DFT results

Crystal & Case & Functional & Remark & in vacuo electronic energy contribution to the free energy of activation at 25 °C [kJ mol⁻¹] & Continuum solvation term of the activation Gibbs energy ΔG‡ at 25 °C [kJ mol⁻¹] & Zero-point vibrational energy (ZPVE) contribution to the Gibbs energy of activation at 25 °C [kJ mol⁻¹] & Thermal enthalpy part of the Gibbs energy barrier at 25 °C [kJ mol⁻¹] & Entropic component of the activation free energy (−TΔS, 25 °C) [kJ mol⁻¹] \\
\hline
breaking of the Si-Sn bond in a cluster model of SiGeSn, SiH$_{2}$(OH)-SnH$_{3}$, on reaction with HF$_{2}$⁻ in the aqueous phase & direct reaction in 1 M etchant without forming an adduct, 3 extra explicit solvent waters & ωB97M-V/SMD//B3LYP-D4 & this method missed its lab check & -49.6 & 54.0 & 1.0 & -1.0 & 53.2 \\
NH$_{3}$-facilitated reaction of water with Si(SiH$_{3}$)(OH)$_{2}$-SiH$_{3}$ (a silicon cluster model) that breaks the Si–Si bond in aqueous solution & 1 M etchant, 3 more waters treated explicitly, associative channel & ωB97M-V/SMD//B3LYP-D4 & this method missed its lab check & -30.9 & 20.0 & 4.2 & -3.3 & 61.8 \\
Ge–Te oxidation by H$_{2}$O$_{2}$(aq) in GeTe modeled as the GeH$_{2}$(OH)-TeGeH$_{3}$ cluster & 1 M etchant, +3 explicit H2O, multi-step oxidation & ωB97M-V/SMD//B3LYP-D4 & this method missed its lab check; B3LYP-D4 and ωB97M-V disagree, so the saddle may be misplaced; probably too high, as this functional overestimates saddles with a long O-O bond & 16.1 & 53.9 & -1.2 & 0.4 & 52.5 \\
hydrolytic cleavage by H$_{3}$O⁺(aq) of the Si–O bond in Si(NHSiH$_{3}$)$_{2}$(OH)-OSiH$_{3}$ (a molecular model of SiO_xN_y) & 1 M etchant, 3 more waters treated explicitly, associative channel & ωB97M-V/SMD//B3LYP-D4 & this method missed its lab check & -44.8 & 23.3 & 15.8 & -9.5 & 75.6 \\
Si-O hydrolysis aided by F⁻ (aqueous, SiO$_{2}$ modeled as the cluster Si(OSiH$_{3}$)$_{2}$F-OSiH$_{3}$) & 1 M etchant, 3 more waters treated explicitly, associative channel & ωB97M-V/SMD//B3LYP-D4 & this method missed its lab check & -80.8 & 58.1 & 2.7 & -8.5 & 76.5 \\
the aqueous cleavage of the Si-Ge bond of SiH2(GeH3)-GeH3 (a cluster model of SiGe) by HF with H3O⁺ & 3 further explicit waters, etchant at 1 mol/L, its parts already together, direct path with no adduct & ωB97M-V/SMD//B3LYP-D4 & this method missed its lab check; ωB97M-V's barriers for Ge and SiGe are far above those from measured etch rates & 172.1 & -112.2 & 11.5 & 0.4 & 53.3 \\
H$_{2}$O$_{2}$-mediated Al–O bond scission in the Al$_{2}$O$_{3}$ model cluster AlF$_{2}$(H$_{2}$O)-OAl(OH)$_{2}$(H$_{2}$O) in water without cleavage of the etchant's O–O bond & explicit solvation by 3 further H2O, 1 mol dm⁻³ etchant, mechanism in which the metal first coordinates the new ligand & ωB97M-V/SMD//B3LYP-D4 & this method missed its lab check; the metal has fewer neighbors than in many solids, so may react far more easily than its film; the metal may hold too few waters; ωB97M-V's barriers on metals are below measured ones; forms with a further bridge, which can be much lower, were left out & 68.4 & -10.3 & -5.6 & -0.8 & 1.6 \\
aqueous Si(SiH$_{3}$)$_{3}$–Br + H$_{3}$O⁺ acid hydrolysis reaction (Si–Br cleavage, cluster model of Si following a halogen etch) & 1 M etchant, 3 more waters treated explicitly, associative channel & ωB97M-V/SMD//B3LYP-D4 & this method missed its lab check; rough, as its top isn't a saddle; probably too high, as the hydronium must stay beside the bond & 170.2 & -141.3 & 3.2 & -4.1 & 62.0 \\
aqueous cleavage of the Si-O bond of Si(OCH3)2(CH2OC(O)(CH2CH2CH3))-OCH3 by acid hydrolysis with H3O⁺ & 1 M etchant, 3 more waters treated explicitly, associative channel & ωB97M-V/SMD//B3LYP-D4 & this method missed its lab check; probably too high, as the hydronium must stay beside the bond & -84.5 & 72.5 & 13.7 & -6.1 & 71.1 \\
aqueous-phase acidic hydrolysis of the silicon–nitrogen bond by H$_{3}$O⁺ in silicon nitride modeled as the Si(NHSiH$_{3}$)$_{2}$F-NHSiH$_{3}$ cluster & 1 M etchant, 3 more waters treated explicitly, associative channel & ωB97M-V/SMD//B3LYP-D4 & this method missed its lab check; ωB97M-V's Si-N barriers are far below those from measured etch rates & -54.1 & 35.5 & 10.6 & -0.2 & 54.8 \\
Ga–Sb oxidation by H$_{2}$O$_{2}$(aq) in GaSb modeled as the GaCl$_{2}$(H$_{2}$O)-SbH$_{2}$ cluster & 1 M etchant, +3 explicit H2O, multi-step oxidation & ωB97M-V/SMD//B3LYP-D4 & this method missed its lab check; B3LYP-D4 and ωB97M-V disagree, so the saddle may be misplaced; probably too high, as this functional overestimates saddles with a long O-O bond; the metal has fewer neighbors than in many solids, so may react far more easily than its film; the metal may hold too few waters; ωB97M-V's barriers on metals are below measured ones & -9.8 & 71.0 & -2.6 & 0.3 & 52.3 \\
aqueous-phase rupture of the Si–O linkage in Si(OSiH$_{3}$)(OH)$_{2}$-OSiH$_{3}$, a cluster mimicking SiO$_{2}$, by OH⁻ in the presence of N(CH$_{3}$)$_{4}$⁺ & with 3 extra water molecules treated explicitly, 1 mol L⁻¹ preassembled etchant, via an associative pathway & ωB97M-V/SMD//B3LYP-D4 & this method missed its lab check & 61.0 & -18.0 & 4.2 & -7.5 & 17.8 \\
breaking of the Ge-Sn bond in a cluster model of GeSn, GeH$_{2}$(OH)-SnH$_{3}$, on reaction with OH⁻ in the aqueous phase & direct reaction in 1 M etchant without forming an adduct, 3 extra explicit solvent waters & ωB97M-V/SMD//B3LYP-D4 & this method missed its lab check & -40.3 & 51.5 & 9.8 & -2.7 & 58.7 \\
aqueous cleavage of the Si-C bond of Si(OH)3-CH2SiH3 (a cluster model of SiC or SiCO) by F⁻ with NH4⁺ & with 3 extra water molecules treated explicitly, 1 mol L⁻¹ preassembled etchant, via an associative pathway & ωB97M-V/SMD//B3LYP-D4 & this method missed its lab check & 25.7 & 49.5 & 5.6 & -1.8 & 58.0 \\
breaking of the Zr-O bond in a cluster model of ZrO$_{2}$, ZrF$_{3}$-OZr(OH)$_{3}$, on reaction with HF$_{2}$⁻ in the aqueous phase & explicit solvation by 3 further H2O, 1 mol dm⁻³ etchant, mechanism in which the metal first coordinates the new ligand & ωB97M-V/SMD//B3LYP-D4 & this method missed its lab check; the metal has fewer neighbors than in many solids, so may react far more easily than its film; the metal may hold too few waters; ωB97M-V's barriers on metals are below measured ones; forms with a further bridge, which can be much lower, were left out & 30.6 & 20.2 & -3.1 & -2.0 & 4.2 \\
aqueous cleavage of the Si-H bond of Si(OSiH3)3-H (a cluster model of silicon's native oxide) by F⁻ with NH4⁺ & with 3 extra water molecules treated explicitly, 1 mol L⁻¹ preassembled etchant, via an associative pathway & ωB97M-V/SMD//B3LYP-D4 & this method missed its lab check; B3LYP-D4 and ωB97M-V disagree, so the saddle may be misplaced & 7.4 & 12.6 & -6.1 & -3.2 & 66.9 \\